Computed values

Q: What does rev-vdW-DF2 give for *HCN → *CN + *H over Cu(111)?
A: The breaking C-H bond distance at the TS is 1.51 Å, the transition-state imaginary-mode wavenumber with immobile slab atoms, sign dropped is 956 1/cm, the transition-state net Bader charge of the adsorbate is -0.53 e and the ΔE_ZPE‡ for the forward reaction is -0.17 eV.

Q: What does rev-vdW-DF2 give for *CH₂ → *CH + *H over Ru(0001)?
A: The breaking C-H bond distance at the TS is 1.50 Å, the transition-state imaginary-mode wavenumber with immobile slab atoms, sign dropped is 726 1/cm, the transition-state net Bader charge of the adsorbate is -0.48 e and the ΔE_ZPE‡ for the forward reaction is -0.07 eV.

Q: What does rev-vdW-DF2 give for the reaction Mo((CH3)3CN)2Cl2* → Mo(CH3C(CH2)(CH3)N)((CH3)3CN)Cl2* + H* on Mo(110) precovered with 6.8 N per nm² (surface cell area 1.75 nm²) (remark: the surface itself rearranges; the layer rearranges into a higher form than its reference, and a lower one may exist)?
A: The breaking C-H bond distance at the TS is 1.68 Å, the transition-state imaginary-mode wavenumber with immobile slab atoms, sign dropped is 821 1/cm, the transition-state net Bader charge of the adsorbate is -1.58 e and the ΔE_ZPE‡ for the forward reaction is -0.17 eV.

Task: estimate the rev-vdW-DF2 result for the dissociation of adsorbed CH into C and H adatoms on Rh(111) with 4.0 preadsorbed C atoms per nm² (surface cell area 1.01 nm²).
Answer: breaking C-H bond distance at the TS 1.66 Å, transition-state imaginary-mode wavenumber with immobile slab atoms, sign dropped 800 1/cm, transition-state net Bader charge of the adsorbate -0.29 e and ΔE_ZPE‡ for the forward reaction -0.14 eV

Q: What does rev-vdW-DF2 give for the reaction C6H6* → cyclo[CCHCHCHCHCH]* + H* on N/Ti-terminated TiN(100)?
A: The breaking C-H bond distance at the TS is 1.54 Å, the transition-state imaginary-mode wavenumber with immobile slab atoms, sign dropped is 1004 1/cm, the transition-state net Bader charge of the adsorbate is -0.19 e and the ΔE_ZPE‡ for the forward reaction is -0.15 eV.

Task: estimate the rev-vdW-DF2 result for the reaction hfac* + O* → CF3C(O)CC(CF3)O* + OH* on Ir(211) (hfac: hexafluoroacetylacetonate) (remark: a much lower path may exist).
Answer: breaking C-H bond distance at the TS 1.32 Å, H-O bond length in the transition state (forming bond) 1.29 Å, transition-state imaginary-mode wavenumber with immobile slab atoms, sign dropped 1243 1/cm, transition-state net Bader charge of the adsorbate -1.33 e and ΔE_ZPE‡ for the forward reaction -0.14 eV

Q: What does rev-vdW-DF2 give for CH₂N* → HCN* + H* on Ru/Si-terminated RuSi(110) with the CsCl structure?
A: The breaking C-H bond distance at the TS is 1.61 Å, the transition-state imaginary-mode wavenumber with immobile slab atoms, sign dropped is 613 1/cm, the transition-state net Bader charge of the adsorbate is -1.13 e and the ΔE_ZPE‡ for the forward reaction is -0.17 eV.

Task: estimate the rev-vdW-DF2 result for the reaction Ni(tmeda)Cl2* → Ni(CH3N(CH3)CH2CHN(CH3)CH3)Cl2* + H* on Al/Ni-terminated NiAl(110) (tmeda: tetramethylethylenediamine).
Answer: breaking C-H bond distance at the TS 2.07 Å, transition-state imaginary-mode wavenumber with immobile slab atoms, sign dropped 319 1/cm, transition-state net Bader charge of the adsorbate -0.70 e and ΔE_ZPE‡ for the forward reaction -0.26 eV

Task: estimate the rev-vdW-DF2 result for the reaction C2H4* + O* → CH2CH* + OH* on W(110).
Answer: breaking C-H bond distance at the TS 1.66 Å, H-O bond length in the transition state (forming bond) 1.28 Å, transition-state imaginary-mode wavenumber with immobile slab atoms, sign dropped 1493 1/cm, transition-state net Bader charge of the adsorbate -1.79 e and ΔE_ZPE‡ for the forward reaction -0.14 eV

Task: estimate the rev-vdW-DF2 result for the reaction cyclo[CH2CH2CHCHCH]* → CpH* + H* on Al-terminated Al3Ti(110).
Answer: breaking C-H bond distance at the TS 1.71 Å, transition-state imaginary-mode wavenumber with immobile slab atoms, sign dropped 889 1/cm, transition-state net Bader charge of the adsorbate -0.96 e and ΔE_ZPE‡ for the forward reaction -0.19 eV

Task: estimate the rev-vdW-DF2 result for the reaction cyclo[CH2CHCHCHCHCH]* → C6H6* + H* on Si-terminated TiSi(210) (axes b < c < a).
Answer: breaking C-H bond distance at the TS 1.37 Å, transition-state imaginary-mode wavenumber with immobile slab atoms, sign dropped 458 1/cm, transition-state net Bader charge of the adsorbate -0.33 e and ΔE_ZPE‡ for the forward reaction -0.12 eV

Q: What does rev-vdW-DF2 give for *CH₃CH(CH₃)O → *CH₃C(CH₃)O + *H over Ni(111)?
A: The breaking C-H bond distance at the TS is 1.56 Å, the transition-state imaginary-mode wavenumber with immobile slab atoms, sign dropped is 892 1/cm, the transition-state net Bader charge of the adsorbate is -0.48 e and the ΔE_ZPE‡ for the forward reaction is -0.20 eV.

Task: estimate the rev-vdW-DF2 result for the surface reaction CH₂* → CH* + H* on the Al-terminated γ-TiAl(110) surface.
Answer: breaking C-H bond distance at the TS 1.66 Å, transition-state imaginary-mode wavenumber with immobile slab atoms, sign dropped 968 1/cm, transition-state net Bader charge of the adsorbate -2.03 e and ΔE_ZPE‡ for the forward reaction -0.13 eV

Q: What does rev-vdW-DF2 give for the reaction CH3NH* → CH2NH* + H* on Hf/N-terminated HfN(100) (remark: the program warned about an electronic state)?
A: The breaking C-H bond distance at the TS is 2.16 Å, the transition-state imaginary-mode wavenumber with immobile slab atoms, sign dropped is 108 1/cm, the transition-state net Bader charge of the adsorbate is -0.69 e and the ΔE_ZPE‡ for the forward reaction is -0.16 eV.

Q: What does rev-vdW-DF2 give for the reaction Mo(N(CH3)2)4* → Mo(CH3NCH2)(N(CH3)2)3* + H* on Si-terminated hexagonal MoSi2(10-11) (remark: the barrier may be too low, as DFT didn't follow the whole path)?
A: The breaking C-H bond distance at the TS is 1.71 Å, the transition-state imaginary-mode wavenumber with immobile slab atoms, sign dropped is 114 1/cm, the transition-state net Bader charge of the adsorbate is -0.44 e and the ΔE_ZPE‡ for the forward reaction is -0.21 eV.

Task: estimate the rev-vdW-DF2 result for the reaction cyclo[CH2CHCHCHCHCH]* → C6H6* + H* on Si-terminated C54-TiSi2(111).
Answer: breaking C-H bond distance at the TS 1.42 Å, transition-state imaginary-mode wavenumber with immobile slab atoms, sign dropped 926 1/cm, transition-state net Bader charge of the adsorbate -0.23 e and ΔE_ZPE‡ for the forward reaction -0.18 eV

Task: estimate the rev-vdW-DF2 result for CH₃CHCH(a) → CH₃CHC(a) + H(a) on CoAl(110)-Al/Co.
Answer: breaking C-H bond distance at the TS 1.56 Å, transition-state imaginary-mode wavenumber with immobile slab atoms, sign dropped 653 1/cm, transition-state net Bader charge of the adsorbate -0.78 e and ΔE_ZPE‡ for the forward reaction -0.13 eV

Q: What does rev-vdW-DF2 give for H atom transfer from adsorbed CH₃NCH to the Al-terminated θ-CuAl₂(001) surface, leaving CH₂NCH*?
A: The breaking C-H bond distance at the TS is 1.80 Å, the transition-state imaginary-mode wavenumber with immobile slab atoms, sign dropped is 379 1/cm, the transition-state net Bader charge of the adsorbate is -2.19 e and the ΔE_ZPE‡ for the forward reaction is -0.14 eV.

Task: estimate the rev-vdW-DF2 result for CH₃CHCHC* → CH₃CCHC* + H* on Si-terminated HfSi(210) (b < c < a).
Answer: breaking C-H bond distance at the TS 1.67 Å, transition-state imaginary-mode wavenumber with immobile slab atoms, sign dropped 892 1/cm, transition-state net Bader charge of the adsorbate -2.08 e and ΔE_ZPE‡ for the forward reaction -0.17 eV

Task: estimate the rev-vdW-DF2 result for the reaction acac* → CH3C(O)CHC(CH2)O* + H* on Si-terminated IrSi(011) (axes b < a < c) (acac: acetylacetonate).
Answer: breaking C-H bond distance at the TS 1.42 Å, transition-state imaginary-mode wavenumber with immobile slab atoms, sign dropped 581 1/cm, transition-state net Bader charge of the adsorbate -1.27 e and ΔE_ZPE‡ for the forward reaction -0.15 eV

Q: What does rev-vdW-DF2 give for surface decomposition of CHC* to C2* + H* on the Si termination of NbSi₂(101̄2)?
A: The breaking C-H bond distance at the TS is 1.58 Å, the transition-state imaginary-mode wavenumber with immobile slab atoms, sign dropped is 1058 1/cm, the transition-state net Bader charge of the adsorbate is -2.48 e and the ΔE_ZPE‡ for the forward reaction is -0.19 eV.

Q: What does rev-vdW-DF2 give for *CH₃CHCH₂ → *CH₂CHCH₂ + *H over Co(0001)?
A: The breaking C-H bond distance at the TS is 1.48 Å, the transition-state imaginary-mode wavenumber with immobile slab atoms, sign dropped is 878 1/cm, the transition-state net Bader charge of the adsorbate is -0.38 e and the ΔE_ZPE‡ for the forward reaction is -0.13 eV.

Q: What does rev-vdW-DF2 give for the reaction Rh(CH3CH(CH2)CH3)Cl2* → Rh(CH3C(CH2)CH3)Cl2* + H* on Al/Rh-terminated RhAl(110) (remark: the saddle is mainly another motion than the bond's breaking; further bonds break past the saddle)?
A: The breaking C-H bond distance at the TS is 1.18 Å, the transition-state imaginary-mode wavenumber with immobile slab atoms, sign dropped is 65 1/cm, the transition-state net Bader charge of the adsorbate is -1.40 e and the ΔE_ZPE‡ for the forward reaction is -0.07 eV.

Task: estimate the rev-vdW-DF2 result for the reaction Ta((CH3)3CN)(N(CH3)2)3* → Ta(CH3C(CH2)(CH3)N)(N(CH3)2)3* + H* on Si-terminated TaSi2(10-12).
Answer: breaking C-H bond distance at the TS 1.67 Å, transition-state imaginary-mode wavenumber with immobile slab atoms, sign dropped 1064 1/cm, transition-state net Bader charge of the adsorbate -1.95 e and ΔE_ZPE‡ for the forward reaction -0.21 eV